DFT results

## SrAg3Ga (I4mm)
PBEsol results
electronic density of states near the Fermi level (within about 0.2 eV): 0.467 states/eV per atom
G_Hill: 10.06 GPa
VRH-averaged elastic modulus E: 28.71 GPa
stiffness matrix element C11: 95.84 GPa
stiffness matrix element C12: 35.56 GPa
stiffness matrix element C13: 64.17 GPa

## B8 beryllium telluride
vdW-DF-cx results
electronic density of states near the Fermi level (within about 0.2 eV): 0.167 states/eV per atom
avg. Fermi velocity vF: 5.345 10⁵ m/s
ΔE relative to the ZB phase: 419.5 meV per atom

## RhIn2 (P4/mmm)
r²SCAN results
electronic density of states near the Fermi level (within about 0.2 eV): 0.466 states/eV per atom
avg. Fermi velocity vF: 7.448 10⁵ m/s

## TiNbCu3Al (Amm2)
HSE06 results
electronic density of states near the Fermi level (within about 0.2 eV): 0.397 states/eV per atom

## Re3Si4 (I4/mmm)
r²SCAN results
electronic density of states near the Fermi level (within about 0.2 eV): 0.362 states/eV per atom

## MgHfIrAl (F-43m)
SCAN results
electronic density of states near the Fermi level (within about 0.2 eV): 0.182 states/eV per atom
avg. Fermi velocity vF: 3.182 10⁵ m/s

## fluorite-type iron disilicide
OFR2 results
electronic density of states near the Fermi level (within about 0.2 eV): 0.873 states/eV per atom
avg. Fermi velocity vF: 4.105 10⁵ m/s

## V4CoAg (P4/mmm), on the lattice of Ti4CoAg
r²SCAN results
electronic density of states near the Fermi level (within about 0.2 eV): 0.968 states/eV per atom
spin polarisation near the Fermi level: 51.65 %
maximum local spin moment: 1.702 μB